Simulation summary

Within r2SCAN+rVV10, the reaction SiH3CH3(g) → SiH3* + CH3* (dissociative adsorption) at the two atoms of one dimer (bare Ge and bare Ge) on otherwise H-covered Ge(001)-2×1 (2.56 nm² cell) is found to have a R(Si-Ge) in the transition-state geometry, new bond of 2.59 Å, a R(C-Ge) in the transition-state geometry, new bond of 2.37 Å, a R(Si-C) in the transition-state geometry, bond broken of 2.05 Å and a lower bound on the TS imaginary frequency of 228 1/cm.

The reaction Si2H6 → SiH2(SiH3)* + H* on p(2×2) asymmetric-dimer structure of clean Si$_{0.5}$Ge$_{0.5}$(100) (simulation cell cross-section 1.22 nm²) was studied in r2SCAN+rVV10 (remark: one random arrangement of the alloy), where its Si–Ge separation at the saddle point for the bond that forms equals 2.91 Å, its H–Si separation at the saddle point for the bond that forms equals 1.79 Å, its Si–H separation at the saddle point for the bond that breaks equals 1.65 Å, its lower bound on the imaginary frequency of the transition state equals 92 1/cm and its zero-point correction to the activation energy measured from the separated reactants equals -0.03 eV.